{"compound": "MnPdAuZn", "space_group": "I-4m2", "method": "r2SCAN with spin–orbit coupling", "orbital moments (spins along c, Mn) [μB]": 0.000, "orbital moments (spins along a, Mn) [μB]": 0.006}
{"compound": "ordered LiVSe0.5S1.5", "space_group": "P3m1", "method": "r2SCAN", "distance to the next valence band of its spin [eV]": 0.10}
{"compound": "HgPu(SO4)2", "space_group": "C2/m", "method": "r2SCAN+rVV10", "field gradient Vzz (Hg) [×10²¹ V/m²]": 5.10, "field gradient's asymmetry (Hg)": 0.43, "quadrupole coupling size (Hg) [MHz]": 47.7, "highest NQR line (Hg) [MHz]": 24.6}
{"compound": "cubic YN(100)/α-NaFeO2-type KBiS2(11-20)", "method": "r2SCAN+rVV10 with HSE06 band edges", "remark": "this method missed its lab check", "conduction offset (film less substrate) [eV]": 0.70}
{"compound": "LiAs", "space_group": "P2_1/c", "system": "mobile electrons", "method": "r2SCAN with spin–orbit coupling", "remark": "The undoped crystal's own electrons and holes change the coefficient by 10 μV/K or more up to 10¹⁸ per cm³ at 600 K and up to 10¹⁹ at 900 K, and the second set's often at heavier doping and lower temperature too. Those values hang on the gap, and on giving electrons and holes the same relaxation time. r2SCAN usually makes a gap too narrow. HSE06 gives these bands a gap of 0.98 eV", "highest power factor over relaxation time (900 K) [×10¹⁰ W/(m K² s)]": 38}
{"compound": "SrB2C2", "space_group": "I4/mcm", "method": "HSE06 with spin–orbit coupling", "undoped conductivity over relaxation time (600 K) [×10¹⁸ per Ω m s]": 0.0027, "undoped conductivity over relaxation time (900 K) [×10¹⁸ per Ω m s]": 0.078}
{"compound": "SrSc2F8", "space_group": "C2/m", "system": "substitutional Mg on the Sc site (MgSc), in the growth that favours it most", "method": "r2SCAN with HSE06 band edges", "remark": "further charges may be stable", "formation energy with Fermi level in mid gap [eV]": -0.60}
{"compound": "Ba3ScTe5", "space_group": "P63/mcm", "method": "r2SCAN with spin–orbit coupling", "remark": "The undoped crystal's own electrons and holes change the coefficient by 10 μV/K or more up to 10²⁰ per cm³ at 300 K, up to 10²¹ at 600 K and up to 10²¹ at 900 K, and the second set's often at heavier doping and lower temperature too. Those values, of which some even have their sign reversed, hang on the overlap, and on giving electrons and holes the same relaxation time. r2SCAN can close a real gap. HSE06 gives these bands no gap", "undoped Seebeck coefficient (300 K) [μV/K]": -3, "undoped Seebeck coefficient (600 K) [μV/K]": -1}
{"compound": "Ti3Sn7O20", "space_group": "Cmmm", "system": "substitutional Cl on the O site (ClO), site 8o at 0.2 0 0.3, in the growth that favours it most", "method": "r2SCAN with HSE06 band edges", "remark": "further charges may be stable", "formation energy with Fermi level at valence band top (charge +1) [eV]": -0.30}
{"compound": "CaIr2Al5", "space_group": "Immm", "system": "193Ir Mössbauer spectrum", "method": "r2SCAN", "quadrupole splitting (Ir) [mm/s]": 2.63, "field gradient Vzz (Ir) [×10²¹ V/m²]": 16.8, "field gradient's asymmetry (Ir)": 0.29}
{"compound": "Sr2MnHfO6", "space_group": "C2/m", "method": "r2SCAN with spin–orbit coupling", "orbital moments (spins along [0.71 −0.52 1], Mn) [μB]": -0.021, "orbital moments (spins along [0.56 1 −0.34], Mn) [μB]": -0.021}
{"compound": "tetragonal scheelite BiVO4", "system": "on the r2SCAN structure", "method": "G0W0@HSE06", "calculated least direct gap [eV]": 3.59}